r2SCAN+U+rVV10 predicts that CaMg3Cr8F48 (space group P-1, triclinic) (remark: the magnetic order is undecided) has a highest magnetic moment on any atom of 0.85 μB, a μ_0M_s of 0.13 T and a lowest energy among non-FM spin configurations, referenced to FM of 0.0 meV per magnetic atom.

r²SCAN predicts that Zr6Ga2C (space group P21/c, monoclinic) (remark: the magnetic order is undecided) has a highest magnetic moment on any atom of 0.08 μB, a μ_0M_s of 0.07 T and a Fermi-level spin polarization magnitude of 17 %.